DFT results

wurtzite InSb (sheared by +1.5% between the [0001] and [11̄00] axes) was studied in HSE12, where its calculated Eg equals 0.61 eV. Experiment gives unstrained InSb (cubic, F-43m) a band gap of 0.18 eV (300 K).

Within PET-OMat-S (machine-learned potential), Sn₂SeS [I4₁/amd, tetragonal] is found to have a minimum optical phonon frequency ω_min at the Γ point (imaginary modes negative) of -67.19 cm-1.

Nb2GeC MAX phase [P63/mmc] was studied in r²SCAN+SOC, where its mean atomic volume equals 14.4 Å3/atom.

Within DFT (r2SCAN), YRh₂NiB [P4/mmm, tetragonal] is found to have a lattice parameter a of 4.180 Å, a c lattice constant of 3.973 Å, a calculated density of 8.714 g/cm^3 and a mean NN distance of 2.207 Å.

Within B1WC, FrRb₂Ag₃Bi₂ [R3̄m, rhombohedral] is found to have a calculated Eg of 1.66 eV.

Within hybrid DFT (HSE06), LiCdPS4 [I-4] is found to have a calculated lowest direct band-gap energy E_dir of 4.326 eV.

Within PET-OMat-S (machine-learned potential), CuCo3Pt2 [P2/m] is found to have an enthalpy of formation of -0.01 eV atom⁻¹.

Within r²SCAN+rVV10, Mg₃CdO₄ [Cmmm, orthorhombic] (pressurized to 5 GPa) is found to have a mean atomic volume of 10.0 Å3/atom.

Within MGGAC, InGa2AlSb4 [P3m1] is found to have a calculated lowest direct band-gap energy E_dir of 0.917 eV.

Ta₂PtCu₃ [R3̄m, rhombohedral] (with the lattice vectors of Ta₂PtAl₃) was studied in HSEsol, where its calculated Eg equals 0.00 eV.

Within DFT (r2SCAN), BaSi₄O₉ [C2, monoclinic] (with the lattice vectors of PbSi₄O₉) is found to have a mean NN distance of 1.701 Å and an average nearest-neighbor distance at the 7-coordinate Ba site of 2.659 Å.

AgZr3 [I4/mmm] (on the lattice of MgZr3) was studied in DFT (r2SCAN), where its minimum optical phonon frequency ω_min at the Γ point (imaginary modes negative) equals 61.06 cm-1.

Within hybrid DFT (HSE06), Sr₂Rh₃Zn [R3̄m, rhombohedral] is found to have a density of electronic states g(E) within roughly 0.4 eV on either side of the Fermi level of 0.404 states/eV per atom.

ZrNi2Sn [P63/mmc] was studied in DFT (r2SCAN), where its ρph(300 K) in the ab plane equals 26.81 μΩ·cm, its ρph(300 K) along c equals 83.81 μΩ·cm, its electron-phonon coupling parameter equals 0.377 and its mean free path of electrons at 300 K equals 5.862 nm.

Within SCAN+rVV10, Ba₄MgCd [P4/mmm, tetragonal] is found to have a mean atomic volume of 47.4 Å3/atom.

GaAlB₃N₅ [R3m, rhombohedral] (pressurized to 20 GPa) was studied in BEEF-vdW, where its mean atomic volume equals 7.5 Å3/atom.